Computed values

DFT (r2SCAN) run on BaAs3 in P21/c finished: d_avg (As site to first-shell neighbours) = 2.442 Å
PET-MAD-S 1.6 (machine-learned potential) run on Hf-W-Al-Ga compound Hf2WAl2Ga in C2/m, +2.25% [001]/[010] shear strain finished: strain-induced change in total energy = 2.094 meV/atom, τ = 1.778 GPa
r2SCAN+rVV10 run on Pb3Nb2ZrO9 in P-3m1 finished: mean atomic volume = 13.6 Å^3/atom
hybrid DFT (HSE06) run on Mo3WO12 (molybdenum tungsten oxide) in Cm, +3% equibiaxial strain in (001) finished: calculated minimum direct energy gap = 3.443 eV